DFT results

crystal	space group	system	method	result
Si3CGe2	I-4m2	uniaxially strained by -2.4% along [110]	DFT (r2SCAN)	lowest zone-center optical phonon frequency (negative if imaginary) 98.33 cm-1
MgZn3SSe3	Pmm2	-	DFT (r2SCAN)	lowest zone-center optical phonon frequency (negative if imaginary) 60.34 cm-1; mean clamped-ion dielectric constant 5.567; long-wavelength refractive index n∞ averaged over polarisation directions 2.360
ZrV2C2	Immm	in the TiV2C2 lattice	hybrid DFT (HSE06)	lowest zone-center optical phonon frequency (negative if imaginary) 197.7 cm-1
W2IrCu	I4/mmm	-	DFT-PBEsol	lowest zone-center optical phonon frequency (negative if imaginary) 99.51 cm-1